DFT results

formula; space group; case; theory; result
Co₂NiCu₂(001) surface; #71; d_slab = 6.2 Å; DFT (LDA); net magnetic moment μ 0.84 μB/atom
ScBiSb₂Te₆; -; atomically thin sheet; DFT-PBEsol; "mean nearest-neighbor separation 2.940 Å; distance between the outermost atomic planes 7.313 Å; unit cell dimension a 4.214 Å; unit-cell edge length b 7.366 Å; average distance d_avg from Bi to the 6 nearest atoms 3.122 Å; average distance d_avg from Sc to the 6 nearest atoms 2.937 Å"